monoclinic hafnium oxide (P2₁/c, monoclinic), H interstitial defect neighboring an Y-on-Hf substitution (Hᵢ–Y_Hf), net spin 1 μB at charge -1 and 0 μB at charge -2, in a metastable form at charge -2
functional: r²SCAN
remark: one charge is never the lowest (negative U); the pair isn't bound at some charges; one charge would lose its carrier to a band; the host also self-traps holes; such values missed their lab check
FWHM at 0 K of the luminescence from hole capture by a centre of charge -2: 0.44 eV

cubic SrTiO3 (Pm-3m), interstitial Pt
functional: HSE
remark: a lower state may be missing; a further charge may be stable; this method missed its lab check
lowest stable charge state q: 0.00 e

the reaction SiCl3N(CH3)2* → N(CH3)2* + SiCl3* on Mo/Si-terminated tetragonal MoSi2(110)
functional: harmonic transition-state theory on rev-vdW-DF2
remark: this method missed its lab check on barriers; only an estimate, as no saddle converged
log₁₀ of the forward rate constant kf (s⁻¹) at 200 °C: 5.2
log₁₀ of the forward rate constant kf (s⁻¹) at 300 °C: 6.7
log₁₀ of the forward rate constant kf (s⁻¹) at 400 °C: 7.8
log10 kb (s⁻¹ per site, unit coverages) at 300 °C: 3.9
log10 of the fraction of gas-phase collisions with the surface that lead to reaction at 300 °C: 0.0

amorphous In-Ga oxide (In:Ga = 1:2), O atom (neighbours Ga at 1.84 Å (which has 4 O), Ga at 1.90 Å (4 O), Ga at 1.93 Å (4 O); 3.87 Å from the defect) at an O vacancy (charge +2; the missing O was bonded to 2 In and 1 Ga; nearest metals Ga at 2.2 Å, In at 2.5 Å, Ga at 2.5 Å, In at 2.9 Å and In at 3.5 Å), 1 eV broadening, energy scale calibrated to ZnO's measured peak
functional: r²SCAN with half a core hole
remark: such values missed their lab check; a learned potential made the glass
O K-edge absorption onset at a cross section of 0.25 Mb: 533.27 eV
O K-edge absorption centroid position in the 528–548 eV window: 539.28 eV
O K-edge XAS peak position (1st of 4 peaks): 535.1 eV
O K-edge NEXAFS peak energy (2nd peak out of 4): 537.4 eV
O K-edge absorption peak energy (3rd of 4 peaks): 538.9 eV
O K-edge XANES peak energy (peak 4 of 4): 540.9 eV

amorphous ternary oxide containing gallium and zinc in a mole ratio of 1 to 2, O atom (bonded to 1 Ga and 3 Zn at 1.89 to 2.09 Å) (the highest in coupling of 3 such), defect-free, quenched sample 5
functional: HSE06 on r²SCAN geometries
remark: such values missed their lab check; a learned potential made the glass
NQCC C_Q for ¹⁷O: 3.28 MHz

molybdenum mononitride (Pnma, orthorhombic), migration of the Rh interstitial, axes b < c < a
functional: r²SCAN
remark: not checked against measurements; the perfect host can distort, which makes this less sure
migration energy along [010]: 1.81 eV
3D migration barrier: 2.11 eV
formation energy of the highest transition state for Rh migration, referenced to bulk Rh: 9.41 eV

wurtzite aluminum nitride (P6₃mc, hexagonal), Cr-on-Al substitution (Cr_Al), charge +1, spin 1, about C3v symmetry, nucleus: Cr with 4 N at 1.86 to 1.89 Å, part of the defect and with the most spin
functional: HSE
remark: transition-metal guests' couplings missed their lab check; the orbital term is left out, and may be large
isotropic component of the chromium-53 hyperfine tensor: 19.6 MHz
chromium-53 anisotropic hyperfine coupling T (A∥ = a_iso + 2T): -2.53 MHz

amorphous ternary oxide containing indium and zinc in a mole ratio of 1 to 3, Zn atom (bonded to 4 O; 2.60 Å from the defect) at an O vacancy holding one H (charge -1; as H on metal; the missing O was bonded to 2 In and 2 Zn; nearest metals Zn at 1.9 Å, In at 1.9 Å, Zn at 2.1 Å, In at 2.4 Å and Zn at 2.7 Å)
functional: HSE06 on r²SCAN geometries
remark: such values missed their lab check; a learned potential made the glass; it may ionize in a larger cell; metals trap two of the electrons, and in HSE06 such forms are almost never as stable as charge +1
⁶⁷Zn quadrupole coupling constant (C_Q): -16.6 MHz

diamond(100)-(2×1), with one H on each dimer atom, etch step (*C)2(*CH)CH + HF(g) + HF(g) → (*C)2(*CH)CF + HF(g) + H2(g) (HF replacing H, with a second HF as the proton's relay), 1.01 nm² cell
functional: r²SCAN+rVV10
remark: the saddle may be that of another motion
change Δp in the outward component of the cell's electric dipole moment from the starting surface to the activated complex: -1.43 e Å

decomposition of SiH₃CH₃* to CH₃* + SiH₃* on C54-structured TiSi₂(111) with Si termination and a precoverage of 8.8 Si/nm², 1.36 nm² cell
functional: RPBE//rev-vdW-DF2
remark: it binds differently on the clean surface
difference in gas-referenced transition-state energy between the covered and clean surfaces (covered − clean): 0.95 eV

cation–anion co-doped tetragonal Hf₀.₅Zr₀.₅O₂ (P42/nmc) with Y on 12.5% of cation sites and F on 6.25% of anion sites, stress-free, one quasi-random Hf14Zr14Y4O60F4 cell
functional: r²SCAN+rVV10
remark: the tetragonal cell is distorted, and is tetragonal only on average
crystallographic density: 7.878 g/cm³

amorphous In-Ga-Zn oxide (In:Ga:Zn = 3:2:1), Zn atom (bonded to 4 O; 3.78 Å from the defect) at an O vacancy (charge +2; the missing O was bonded to 2 In and 1 Ga; nearest metals Ga at 2.3 Å, In at 2.5 Å, In at 2.6 Å, Zn at 2.9 Å and In at 3.1 Å)
functional: r²SCAN
remark: such values missed their lab check; a learned potential made the glass; the sign means little, as η is near 1
⁶⁷Zn quadrupole coupling constant (C_Q): -20.3 MHz
quadrupolar asymmetry parameter ηQ: 0.92